formula  method  remark  Ea relative to separately adsorbed reactants [eV]
reaction MoH2Cp2* + O* → MoH2(Cp)* + cyclo[CH(O)CHCHCHCH]* on Mo(110)  rev-vdW-DF2  this method missed its lab check; a lower minimum lies just before the saddle  0.92
elementary step cyclo[C(CH(CH3)2)CHCHC(CH2)CHCH]* + O* -> cyclo[C(C(CH3)2)CHCHC(CH2)CHCH]* + OH* on the Ru(0001) surface  RPBE//rev-vdW-DF2  -  1.63